Simulation summary

Formula, Space group, Method, Bulk modulus [GPa]
PbEuTe₂, #166, PET-OMat-S (machine-learned potential), 36